Calculated properties

formula  symmetry  system  measured  functional  remark  result
SnHgCu2STe3  Cm  -  -  r2SCAN meta-GGA  -  a 8.603 Å; lattice constant b 8.627 Å; c-axis length 7.347 Å; mass per unit volume 6.420 g/cm³; mean nearest-neighbour distance 2.476 Å; β (conventional cell) 125.2 degrees
MgNaAsO4  I-4  P = 20 GPa  -  PET-OMat-S (machine-learned potential)  -  min. optical phonon freq. at Γ (imag. as negative) 200.8 cm⁻¹
Ga7InSe6S2  P3m1  [11-20] axis strained by +2%, remaining dimensions unchanged  -  r2SCAN+D3(BJ)-ATM  -  E_strained − E_unstrained 2.960 meV per atom; σ (uniaxial, tension positive) 1.887 GPa
HgAgNaGeSSe3  P1  (010) plane strained biaxially by +1%  -  HSE06 hybrid DFT  -  min. optical phonon freq. at Γ (imag. as negative) 27.73 cm⁻¹
Al3GaHf2  R-3m  -  -  r2SCAN meta-GGA  -  a 5.250 Å; c-axis length 12.73 Å; mass per unit volume 8.324 g/cm³; mean nearest-neighbour distance 2.758 Å
InAuSc2  P4/mmm  -  -  r2SCAN meta-GGA  -  a 3.370 Å; c-axis length 7.365 Å; mass per unit volume 7.975 g/cm³; mean nearest-neighbour distance 2.969 Å; d_min(Sc–first shell) 2.925 Å; longest Sc–X distance (X = first-shell neighbor) 3.392 Å
PdNb3  Pm-3n  -  -  r2SCAN meta-GGA  -  K0 197 GPa
HfAs2O6F2  P-3m1  -  -  rVV10  doubtful  directional harmonic mean hole mass ⟨1/mh*⟩⁻¹ 2.306 m₀
Ti2N  Pmmn  -  Ti2N (P42/mnm): density = 4.91 g/cm³ (X-ray density)  r2SCAN meta-GGA  -  mass per unit volume 4.870 g/cm³; mean nearest-neighbour distance 2.064 Å; a 3.016 Å; lattice constant b 4.135 Å; c-axis length 6.001 Å; average distance from the Ti site to the atoms in its nearest-neighbour shell 2.074 Å
Ag2Zn3Sr  P6/mmm  -  -  SevenNet-0 (machine-learned potential)  without LO-TO splitting  highest-frequency Γ mode without LO–TO splitting 159 cm⁻¹
tetragonal scheelite bismuth vanadate  I4_1/a  -  -  RS-DDH  -  calculated band-gap energy 3.4 eV
Sb2SSeTe  P2_1/m  (010) plane strained biaxially by +3%  -  rVV10  doubtful: the gap is so narrow that the bands may be crossed or inverted  calculated band-gap energy 0.1 eV
Mg2SrO3  Immm  -  -  r2SCAN meta-GGA  -  low-frequency dielectric constant 14
CuAlTi2  P4/mmm  using the Ti2AlAg cell parameters  -  MS2  -  magnetization M 0.5 Bohr magnetons per atom
Ba2CaRuSe6  I4/m  -  -  HSE06 hybrid DFT  -  magnetization M 0.0 Bohr magnetons per atom
LiCuGa2Se2S2  C2  +2.4% biaxial strain in the (010) plane, other dimensions held  -  HSE06 hybrid DFT  -  calculated Eg (direct) 2.339 eV; E_strained − E_unstrained 8.536 meV per atom; mean in-plane stress (negative in compression) 2.567 GPa